DFT results

clean molybdenum (110) surface, reaction Mo(MeCp)(CO)2(NO) → Mo(MeCp)(CO)2* + NO* (Mo(MeCp)(CO)2(NO) = dicarbonyl(methylcyclopentadienyl)(nitrosyl)molybdenum), cell footprint 1.12 nm², gas pressure set to 10 Pa
functional: transition-state theory on r2SCAN+rVV10
remark: this method missed its lab check on sticking probabilities; the adsorbed molecule has a nearly broken bond; the product can fall back, so it assumes a further step that takes 1 s; with estimated vibrations
log10 of net reaction events per site per second at 150 °C, disregarding competing reactions: -16.9
log10 of net reaction events per site per second at 250 °C, disregarding competing reactions: -13.7
log10 of net reaction events per site per second at 350 °C, disregarding competing reactions: -11.5
log10 of net reaction events per site per second at 450 °C, disregarding competing reactions: -10.0

gas-phase encounter complex of Al(CH3)3 and Si(NH2)4 leading to Al(CH3)2(NH2) and Si(CH3)(NH2)3, singlet; second reactant: a molecular model of an amino group; surface modeled: silicon nitride
functional: ωB97X-D3(BJ)
relative entropy at 298 K and 1 bar (vs. separated reactants): -167.9 J/(mol K)
q_Hirshfeld (first reactant fragment): -0.29 e

zinc-blende aluminum monophosphide, oxygen on the phosphorus site (O_P), charge state -1, off-center O, free-carrier scattering neglected
functional: HSE06 (partly with r2SCAN force constants) + T-matrix and Boltzmann transport
remark: the same calculation in r2SCAN missed its lab check on dopants that give free carriers; the defect's scattering is probably a little low
lattice thermal conductivity at 300 K for a defect concentration of 1 × 10¹⁷ cm⁻³: 105 W/m-K
lattice thermal conductivity (LTC) with 1 × 10^18 defects/cm^3 at T = 300 K: 104 W/m-K
lattice heat conductivity for 1 × 10¹⁹ defects per cubic centimeter at 300 K: 90.6 W/m-K
lattice contribution to the thermal conductivity at 300 K with 1 × 10²⁰ defects per cm³: 48.4 W/m-K
phononic thermal conductivity at 300 K with 1 × 10²¹ defects per cubic centimetre: 17.3 W/m-K

Si0.5Ge0.5(100)-(2×1) surface, each dimer atom capped by one Cl, etch step (*Si)2GeCl2 → the surface without it + GeCl2(g) (GeCl2 leaving; once the site has reacted with 1 Cl2), reactant-state bonds at one Ge centre: r(Ge–Cl) = 2.14/2.24 Å, r(Ge–Si) = 2.37/2.46 Å, cell area = 1.22 nm²
functional: rev-vdW-DF2//r2SCAN+rVV10
remark: r2SCAN+rVV10 missed its lab check on desorption; includes the strain of a crowded layer; one random arrangement of the alloy
reaction energy including product desorption: 0.60 eV
desorption energy of the gaseous reaction product: 0.26 eV

amorphous ZrO2 on amorphous Al2O3, O atom (bonded to 4 Al at 1.79 to 2.06 Å; 4.5 Å from the defect's centre; 4.1 Å into the amorphous Al2O3 from the interface) at an O vacancy (charge 0; 3.1 Å into the amorphous Al2O3 from the interface) in a stack
functional: r2SCAN ΔSCF on HSE06 geometries
remark: atoms' shifts narrowly missed their lab check; one small model of the interface; includes a wider rearrangement of the stack; includes this model's interface dipole
O 1s binding energy shift relative to the average inside the defect-free amorphous ZrO2: 2.05 eV

Ru [P63/mmc], free-standing 0.47 nm thick (10-10) film, 4 atomic layers, both faces Ru-terminated and cut 0.78 Å above the next layer
functional: PBEsol on rescaled r2SCAN geometries
remark: this method missed its lab check on elements' work functions
workfunction ϕ: 5.00 eV

reaction Cu(CF3C(O)CC(CF3)O)(vtms)* → Cu(vtms)* + CF3C(O)CC(CF3)O* on Al-terminated θ-CuAl2(001), vtms: vinyltrimethylsilane, SiC5H12
functional: rev-vdW-DF2
remark: this method missed its lab check
energy barrier for the surface reaction from the adsorbed initial state: 0.88 eV

rearranged form of bare monoclinic HfO2(001), after adsorbing 11.4 HCl per nm², removal of one surface atom as H2O(g), 1.05 nm² cell
functional: RPBE//r2SCAN+rVV10
remark: not checked against measurements; a rebuilt layer, which a real surface needn't reach; an upper bound
lowest removal energy found among the sites, with any ligands supplied by the surface: 0.78 eV

gas-phase dissociation YCl2(SMe)⁺ → YCl(SMe) + Cl⁺
functional: ωB97M-V//ωB97X-D3(BJ)
remark: not checked against measurements
dissociation energy at 0 K: 9.77 eV

Ge(100)-(2×1) with each dimer carrying OH on one atom and H on the other, OH always on the same side of the row, reaction O-H* + BCl3 → O-BCl2* + HCl (first ligand exchange), periodic surface cell, 1.28 nm²
functional: r2SCAN+rVV10
remark: not checked against measurements
binding energy before reaction (negative if bound): -1.45 eV
reaction energy after desorption of the gaseous product, relative to the separated reactants: -0.78 eV
energy of the adsorbed products relative to the separated reactants, before desorption: -1.04 eV
energy cost of desorbing the gaseous product from the surface: 0.26 eV

an O vacancy holding two H in amorphous InGaZnO4 (cooled at 270 K/ps), mean over sites
functional: HISS
remark: a learned potential made the glass; not checked against measurements
(2+/0) thermodynamic transition level below the conduction band edge: -0.15 eV
thermodynamic transition level ε(+2/0) measured downwards from the CBM, after any downhill hop in each charge state: -0.05 eV

wurtzite gallium mononitride, lanthanum on the gallium site (La_Ga), neutral point defects, number density 1·10²⁰ cm⁻³
functional: PBEsol (partly with r2SCAN force constants) + T-matrix and Boltzmann transport
remark: the same calculation in r2SCAN missed its lab check; from a small supercell, whose images affect the defect strongly
lattice thermal conductivity perpendicular to the c axis at 300 K: 88.3 W/m-K
phonon thermal conductivity parallel to the c-axis at T = 300 K: 85.7 W/m-K

bare Pt(111), reaction hexyne → C6H9* + H* (by C-H scission; hexyne = 3-hexyne), 1.07 nm² cell
functional: rev-vdW-DF2//r2SCAN+rVV10
remark: r2SCAN+rVV10 missed its lab check on barriers; its electronic state is in doubt
ΔE‡ (from the adsorbed state): 0.89 eV
E_TS − E(separated reactants): -1.95 eV

splitting of chemisorbed SiHCl into adsorbed SiCl and a hydrogen adatom on Si-terminated Mo5Si3(110)
functional: harmonic transition-state theory on r2SCAN+rVV10//rev-vdW-DF2
remark: the same calculation in rev-vdW-DF2 missed its lab check on barriers
log10 of the forward rate constant in s⁻¹ at 200 °C: 8.2
log10 of the forward rate constant in s⁻¹ at 300 °C: 9.0
log10 of the forward rate constant in s⁻¹ at 400 °C: 9.5
common logarithm of the rate constant of the back reaction in s⁻¹ per site, at 300 °C and unit coverages: 6.5

sinoite (disilicon dinitride oxide), arsenic on the nitrogen site (As_N)
functional: r2SCAN
net atomic charge of As from Bader analysis, defect charge state +2: -0.42 e
net atomic charge of As from Bader analysis, defect charge state +1: -1.38 e
net atomic charge of As from Bader analysis, defect charge state 0: -1.77 e
net atomic charge of As from Bader analysis, defect charge state -2: -1.46 e

the gas-phase reaction ZrCp2Me2 + H2O → ZrCpMe2(OH) + CpH
functional: PBE0-D3(BJ)
remark: not checked against measurements
molar enthalpy of reaction, Δ_rH_m, at 298 K: 41.1 kJ/mol
molar reaction entropy Δ_rS_m at 298 K and 1 bar: 55 J/(mol K)

Ir [Fm-3m], open step along [11-2] on the (111) surface, unreconstructed, one layer high, from the vicinal (243) surface with terraces 8.1 Å wide, for the Ir atom with 11 neighbours within 3.25 Å
functional: PBEsol
displacement Δz from the ideal bulk site along the outward normal of the vicinal surface: 0.06 Å
average relative bond-length change Δd/d_bulk: -0.1 %
centroid of the occupied d-projected DOS with respect to E_F: -3.59 eV

gas-phase ion-pair dissociation e⁻ + BH(OH)2 → B(OH)2⁺ + H⁻ + e⁻
functional: r2SCAN-D4//ωB97X-D3(BJ)
remark: not checked against measurements
E_th (thermochemical, 0 K): 10.52 eV

CuAuSn [I4/mmm]
functional: r2SCAN with spin–orbit coupling
remark: not checked against measurements
squared Drude plasma frequency (ħω_p)² along a: 60.8 eV²
(ħω_p,c)²: 30.6 eV²

gaseous CHI3, name: triiodomethane
functional: B2GP-PLYP-D3(BJ)//ωB97X-D3(BJ)
vertical ionization energy: 8.95 eV

4H-SiC(0001), with one OH on each top Si atom, after replacing 1.0 OH per nm² by Cl, 0.98 nm² cell
functional: HSE06//r2SCAN+rVV10
remark: on the hexagonally stacked one of this polytype's two terraces; r2SCAN+rVV10 missed its lab check on level shifts; the starting surface has a lower form
change in the vacuum level from the unmodified surface, with potentials aligned deep in the slab: 0.15 eV

Al0.25Ga0.75N with Si3N4 films on its polar faces, N atom (bonded to 2 Si at 1.73 Å and 1 Ga at 1.91 Å; 3.7 Å from the defect's centre; 1.2 Å into the amorphous Si3N4 from the interface at the metal face (0001) of Al0.25Ga0.75N) at interstitial H (charge -1; 0.9 Å into the amorphous Si3N4 from the interface at the metal face (0001) of Al0.25Ga0.75N) in a stack
functional: HSE06
remark: one small model of the interface; a bond of the stack has broken
ground-state intrinsic atomic orbital charge q_IAO of N: -1.08 e

quartz (silicon(IV) oxide) [P3221], copper-aluminum pair (Cu_i–Al_Si), charge +1, spin 1/2, about C1 symmetry, nucleus: Al with 4 O at 1.67 to 1.81 Å, part of the defect, 2.73 Å from the atom with the most spin
functional: HSE06
remark: the sign means little, as η is near 1
²⁷Al C_Q: -14.5 MHz
EFG asymmetry parameter η: 0.90

gas-phase dissociation HfBr(NMe2)3⁻ → HfBr(NMe2)2⁻ + NMe2
functional: ωB97M-V//ωB97X-D3(BJ)
remark: not checked against measurements; the ion is at best metastable; a dipole-bound anion wouldn't show in this basis
dissociation energy at 0 K: 3.40 eV

the gas-phase ligand exchange MoO2I2 + BH3 → MoH(O)2I + BH2I
functional: ωB97M-V//ωB97X-D3(BJ)
remark: not checked against measurements
H(products) − H(reactants) at 298 K: 51.8 kJ/mol
Gibbs free energy of the products relative to the reactants at 100 °C and 1 bar: 41.8 kJ/mol
Gibbs free energy of the products relative to the reactants at 200 °C and 1 bar: 38.8 kJ/mol
Gibbs free energy of the products relative to the reactants at 300 °C and 1 bar: 35.8 kJ/mol
Gibbs free energy of the products relative to the reactants at 400 °C and 1 bar: 32.7 kJ/mol

organosilicate glass (SiCOH) with CH3/Si = 2/3 (Si27C18O45H54 model), reaction Si-O + H2O → Si-OH + H-O of one molecule with one Si-O bond, lowest located in a site search for this bond type
functional: r2SCAN on r2SCAN+rVV10 geometries
remark: barely checked against measurements; the glass is a bond-switching model; probably about 0.2 eV too low, to judge by coupled cluster on molecules
ΔE‡ (relative to the separated gas molecule and glass): 1.02 eV

tetragonal (P42/nmc) ZrO2 with Se on 1.56% of the anion sites, Zr32O63Se cell at its equilibrium lattice parameters
functional: LDA
remark: the same calculation in r2SCAN+rVV10 missed its lab check; the tetragonal cell is distorted, and is tetragonal only on average; the cell is held, and may deform if free; linear only in small fields; functionals disagree widely
mean static dielectric constant at fixed strain: 63.0
smallest principal component of the clamped static dielectric tensor: 20.7
median principal value of the static relative permittivity tensor, constant strain: 54.9
largest eigenvalue of the static dielectric tensor at fixed strain: 113.3

the aqueous cleavage of the Ge-Sn bond of GeH3-SnH3 (a cluster model of GeSn) by HF2⁻, 3 further explicit waters, etchant at 1 mol/L, direct path with no adduct
functional: r2SCAN-D4/SMD//B3LYP-D4
remark: this method missed its lab check; no saddle was found, so a constrained structure stands in for it
relative Gibbs free energy of TS1 (Ge-F bond making, Ge-Sn bond breaking, 25 °C, separated reactants = 0): 115.2 kJ/mol
Gibbs energy at 25 °C of the second transition state, where the germanium–oxygen bond forms, referenced to infinitely separated reactants: 114.6 kJ/mol

interface between Ta-terminated rocksalt TaN(111) and fcc Rh(111), written bottom/top, 3:4 surface unit cells matched, mismatch strain up to 0.1%, each crystal twisted by 30° from the previous one (close-packed rows)
functional: RPBE
remark: the same calculation in r2SCAN missed its lab check; an idealized interface
work of adhesion of Rh on TaN: 5.10 J/m²

La2Ir3Ge5 [Ibam], crystal structure from r2SCAN, cell edges c, a, b in order of increasing length
functional: r2SCAN + Boltzmann transport with a constant mean free path
remark: this method missed its lab check; the bands' parts of the mean Hall coefficient nearly cancel, so unequal scattering could change even its sign
low-field ordinary Hall constant at 295 K for a field applied along the a direction (positive if hole-like): 3.54 ×10⁻¹⁰ m³/C
ordinary Hall coefficient for B ∥ b and ω_cτ ≪ 1 at 295 K (R_H < 0 for electrons): -3.68 ×10⁻¹⁰ m³/C
ordinary Hall resistivity per unit field ρ_H/B at 295 K for weak B along c (negative for electron-like conduction): 11.0 ×10⁻¹⁰ m³/C
orientationally averaged weak-field ordinary Hall coefficient at 295 K: 3.61 ×10⁻¹⁰ m³/C

gas-phase ion-pair formation e⁻ + IrCp(C2H4) → IrCp⁻ + C2H4⁺ + e⁻
functional: PBE0-D3(BJ)//ωB97X-D3(BJ)
remark: not checked against measurements
E_th (thermochemical, 0 K): 12.13 eV

InGaZnO4 (R3m) doped with germanium to 7.7×10²⁰ atoms/cm³ (6.25% of the gallium sites), Ga/Zn layer-ordered crystal, periodic neutral dopants, pristine r2SCAN cell, no SOC
functional: r2SCAN
remark: not checked against measurements
calculated intrinsic band gap of the host material: 1.746 eV